r2SCAN+U predicts that Cu₇LaO₁₂ (space group No. 204) has a crystallographic density Dx of 6.62 g/cm^3 and a formation energy with respect to competing phases of 83 meV/atom. r2SCAN meta-GGA predicts that Au₂LaSi₂ (space group No. 139) has a crystallographic density Dx of 9.99 g/cm^3, a formation energy with respect to competing phases of -34 meV/atom, a cohesive energy per atom of 4.70 eV per atom and a DOS at the Fermi level of 0.26 per eV per atom. r2SCAN+rVV10 gives MgSO4 (space group Pnma) a crystallographic density Dx of 2.98 g/cm^3, a formation energy with respect to competing phases of 8 meV/atom and a cohesive energy per atom of 4.88 eV per atom. In the lab, MgSO4 (orthorhombic) shows a density of 2.93 g/cm³. In the lab, MgSO4 (phase not stated) shows a cohesive energy of 2708.1 kJ/mol (enthalpy of atomisation at 298 K). r2SCAN meta-GGA gives Mn₆ScGe₆ (space group No. 191) a crystallographic density Dx of 7.32 g/cm^3, a formation energy with respect to competing phases of 3 meV/atom, a cohesive energy per atom of 3.88 eV per atom and a DOS at the Fermi level of 0.23 per eV per atom. r2SCAN meta-GGA predicts that Ti₉C₂N₄ (space group No. 165) has a crystallographic density Dx of 4.97 g/cm^3, a formation energy with respect to competing phases of 104 meV/atom, a cohesive energy per atom of 6.44 eV per atom and a DOS at the Fermi level of 0.68 per eV per atom. r2SCAN meta-GGA predicts that Co2Si-type Ni₂Ge has a crystallographic density Dx of 9.10 g/cm^3, a formation energy with respect to competing phases of 3 meV/atom, a cohesive energy per atom of 4.65 eV per atom and a DOS at the Fermi level of 0.51 per eV per atom. r2SCAN meta-GGA gives Rb₂KCO₃F (space group No. 5) a crystallographic density Dx of 3.36 g/cm^3, a formation energy with respect to competing phases of 10 meV/atom and a cohesive energy per atom of 4.56 eV per atom. r2SCAN meta-GGA predicts that IrKSe₂ (space group No. 164) has a crystallographic density Dx of 6.97 g/cm^3, a formation energy with respect to competing phases of -17 meV/atom and a cohesive energy per atom of 4.03 eV per atom.